Simulation summary

With DFT-r2SCAN, we obtain for an In atom (neighbours O at 2.02, 2.07, 2.08 and 2.18 Å; nearest metal Ga at 2.98 Å; 1.85 Å from the defect) at an O vacancy with one H 4.1 Å away (charge 0; as H on metal; the missing O was bonded to 2 In, 1 Ga and 1 Zn; the metals nearest to the vacant site are In at 1.9 Å, In at 2.1 Å, Zn at 2.2 Å, Ga at 3.3 Å and Ga at 3.4 Å) in amorphous InGaZnO4 (remark: not checked against measurements; a learned potential made the glass; it may ionize in a larger cell; this method's Ga and In couplings were 30 to 70% too small in two measured radicals; the isotropic part lacks core polarization; this form is never the stable one in HSE06) an a_iso(¹¹⁵In) of 391 MHz, a ¹¹⁵In hyperfine interaction along the principal axis of weakest coupling of 364 MHz, an intermediate-magnitude principal value of the ¹¹⁵In hyperfine tensor of 370 MHz and a ¹¹⁵In A-tensor principal value (largest by absolute value) of 439 MHz.